First-principles data

RPBE predicts that the (103) facet of PrNi2GeP in P4/nmm, No. 129 (slab: large) has a ΔE_CH3* (RPBE) of 0.35 eV. RPBE predicts that the (001) surface of YCuAs2 in P4/nmm has a ΔE_CH3* (RPBE) of 0.85 eV. RPBE gives TaB in Cmcm, No. 63 (remark: −0.12 eV on another face) a ΔE_CH3* (RPBE) of 0.37 eV. RPBE predicts that the (110) facet of Rh2As in Fm-3m, No. 225 (slab: large) has a ΔE_CH3* (RPBE) of 0.94 eV.